First-principles data

a calculation of effective masses (r2SCAN on HSE06's structure, without spin-orbit coupling) predicts that chalcopyrite AlAgS2 in I-42d, no. 122 has an average hole effective mass of 2.25 m_e, an electron DOS mass of 0.25 m_e, a minimum directional electron effective mass of 0.25 m_e, an electron effective mass in the heaviest direction of 0.25 m_e, a vertical energy gap from the conduction band edge to the next band up of 0.74 eV and a m*_DOS,h of 6.14 m_e.

a calculation of effective masses (r2SCAN on HSE06's structure, without spin-orbit coupling) gives Li2GeTeO6 in R3, no. 146 an average hole effective mass of 6.32 m_e, an electron DOS mass of 0.55 m_e, a minimum directional electron effective mass of 0.49 m_e, an electron effective mass in the heaviest direction of 0.75 m_e, a vertical energy gap from the conduction band edge to the next band up of 3.21 eV and a m*_DOS,h of 19.39 m_e.

r2SCAN, averaged at 300 K predicts that stannite ZnCu2SiTe4 in I-42m, no. 121 has an average hole effective mass of 0.43 m_e.

r2SCAN+rVV10, averaged at 300 K predicts that smirnite (Bi2O5Te) has an average hole effective mass of 1.85 m_e.

r2SCAN, averaged at 300 K predicts that defect chalcopyrite Ga2HgSe4 has an average hole effective mass of 0.83 m_e.

a calculation of effective masses (r2SCAN on HSE06's structure, without spin-orbit coupling) gives Pt2TlS3 in P-3m1, no. 164 an average hole effective mass of 0.97 m_e, an electron DOS mass of 1.84 m_e, a minimum directional electron effective mass of 0.50 m_e, an electron effective mass in the heaviest direction of 0.58 m_e, a vertical energy gap from the conduction band edge to the next band up of 0.64 eV and a m*_DOS,h of 2.39 m_e.

r2SCAN+rVV10, averaged at 300 K gives Pb4Se3Cl2 in P-3m1, no. 164 an average hole effective mass of 0.55 m_e.

a calculation of effective masses (r2SCAN on HSE06+D3's structure, without spin-orbit coupling) gives Sn4Cu3Te2I7 in P3m1, no. 156 an average hole effective mass of 0.81 m_e, an electron DOS mass of 0.43 m_e, a minimum directional electron effective mass of 0.24 m_e, a vertical energy gap from the conduction band edge to the next band up of 0.34 eV, a m*_DOS,h of 0.90 m_e and a mh* along the lightest direction of 0.54 m_e.

r2SCAN+rVV10, averaged at 300 K gives SrNa2SbH in I4/mcm, no. 140 an average hole effective mass of 0.37 m_e.

r2SCAN, averaged at 300 K gives Ba8HfSn7O24 in P4/mmm an average hole effective mass of 2.07 m_e.

r2SCAN, averaged at 300 K predicts that CrAgS2 in R3m, no. 160 has an average hole effective mass of 2.10 m_e.

r2SCAN, averaged at 300 K predicts that Zn2GeO4 in I-42d, no. 122 has an average hole effective mass of 5.45 m_e.

r2SCAN, averaged at 300 K predicts that Li4ZnTeO6 in C2 has an average hole effective mass of 2.91 m_e.

r2SCAN+rVV10, averaged at 300 K gives TlF in P4/nmm, no. 129 an average hole effective mass of 2.05 m_e.

r2SCAN, averaged at 300 K predicts that KLi2SbS4 in I-42m has an average hole effective mass of 2.64 m_e.

a calculation of effective masses (r2SCAN on HSE06's structure, without spin-orbit coupling) predicts that inverse spinel SnMg2O4 in Imma, no. 74 has an average hole effective mass of 3.25 m_e, an electron DOS mass of 0.33 m_e, a minimum directional electron effective mass of 0.32 m_e, an electron effective mass in the heaviest direction of 0.36 m_e, a vertical energy gap from the conduction band edge to the next band up of 2.47 eV and a m*_DOS,h of 16.62 m_e.

r2SCAN+rVV10, averaged at 300 K predicts that Rb2MgCdI6 in Fm-3m has an average hole effective mass of 1.12 m_e.

r2SCAN, averaged at 300 K predicts that Cs2P3 in Fmmm has an average hole effective mass of 1.008 m_e.

r2SCAN+rVV10, averaged at 300 K predicts that AlZn2PS2 in Imm2, no. 44 has an average hole effective mass of 0.56 m_e.

r2SCAN, averaged at 300 K predicts that BeGeN2 in P-4m2 has an average hole effective mass of 0.88 m_e.

r2SCAN, averaged at 300 K predicts that Hg2GeO4 in Fddd, no. 70 has an average hole effective mass of 3.34 m_e.

a calculation of effective masses (r2SCAN on HSE06's structure, without spin-orbit coupling) predicts that CdTlF3 in Pm-3m, no. 221 has an average hole effective mass of 1.11 m_e, an electron DOS mass of 1.34 m_e, a minimum directional electron effective mass of 0.62 m_e, an electron effective mass in the heaviest direction of 0.62 m_e, a vertical energy gap from the conduction band edge to the next band up of 3.61 eV and a m*_DOS,h of 7.04 m_e.

r2SCAN, averaged at 300 K gives TaCr4N5 in P-6m2, no. 187 an average hole effective mass of 0.39 m_e.

r2SCAN, averaged at 300 K gives BaAg2SiSe4 in I222, no. 23 an average hole effective mass of 0.39 m_e.

r2SCAN+rVV10, averaged at 300 K gives PbCN2 in Pnma, no. 62 an average hole effective mass of 0.90 m_e.

r2SCAN, averaged at 300 K gives Cd3AsSeCl in Cm, no. 8 an average hole effective mass of 0.45 m_e.

a calculation of effective masses (r2SCAN on HSE06+D3's structure, without spin-orbit coupling) gives Hf2SeS5 in Pm, no. 6 an average hole effective mass of 1.10 m_e, an electron DOS mass of 2.45 m_e, a minimum directional electron effective mass of 0.07 m_e, a vertical energy gap from the conduction band edge to the next band up of 0.69 eV, a m*_DOS,h of 2.50 m_e and a mh* along the lightest direction of 0.45 m_e.

r2SCAN, averaged at 300 K gives Cr2SeS in C2, no. 5 an average hole effective mass of 1.35 m_e.

r2SCAN, averaged at 300 K predicts that orthorhombic MnSmO3 has an average hole effective mass of 1.83 m_e.

r2SCAN, without spin-orbit coupling, averaged at 300 K predicts that chalcopyrite CuGaS2 in I-42d has an average hole effective mass of 0.91 m_e. As measured, it has a hole mass of 0.69 m_e (chalcopyrite).

r2SCAN+rVV10, averaged at 300 K gives CuGeSiP3 in Cc an average hole effective mass of 0.40 m_e.

r2SCAN+rVV10, averaged at 300 K predicts that CsCrI3 in C2/c has an average hole effective mass of 3.33 m_e.